Calculated properties

Formula, Space group, Case, Method, Calculated band gap [eV]
tetragonal VLuGe, No. 139, -, DFT (r2SCAN), 0.00
Li3Mo4O5N3, Cmc21, -, r2SCANh, 1.12
trigonal Mo₄Ga₂O₉, No. 165, -, r2SCAN+U, 3.31
P2Se5, P-1, no spin, DFT (r2SCAN), 1.01
Mo2FeRu2Si, P-6m2, -, DFT (r2SCAN), 0.00
tetragonal ordered Mg₀.₅Zn₀.₅S, No. 122, -, r2SCANh, 4.02
triclinic ordered AlTe₀.₅S₂.₅, No. 1, -, r2SCAN+rVV10, 1.64
tetragonal SnGaCuGeAs₄, No. 82, -, DFT (r2SCAN), 0.00
hexagonal CrGe₃, No. 191, spin polarization neglected, DFT (r2SCAN), 0.00
rhombohedral manganese orthosilicate (Mn₂SiO₄), No. 148, -, DFT (r2SCAN), 2.48
trigonal Al₂Co₂Si, No. 164, -, DFT (r2SCAN), 0.00
cubic platinum(II) sulfate (PtSO₄), No. 229, -, DFT (r2SCAN), 0.98
tetragonal BiBaCs, No. 129, -, r2SCAN+rVV10, 1.01
monoclinic VBi₂LiO₆, No. 9, -, r2SCAN+rVV10, 2.87
tetragonal ZrP₂S₆, No. 84, -, hybrid DFT (HSE06), 2.50
monoclinic sodium hexafluoroferrate, -, -, hybrid DFT (HSE06), 5.39